Computed values

We ran r²SCAN on HSE06 geometries on Si on Ga's site next to a vacancy of Ga in zinc-blende GaAs [F-43m] (charge -1, spin 1/2, about C1 symmetry, nucleus: As with 4 Ga at 2.45 to 2.47 Å, 4.09 Å from the atom with the most spin) (remark: the isotropic part lacks core polarization; in a test radical the isotropic part was over 25% off the all-electron value) and found that its Fermi contact hyperfine constant of ⁷⁵As is 21.0 MHz and its axial hyperfine interaction parameter b for ⁷⁵As (where A∥ = a + 2b) is 14.0 MHz.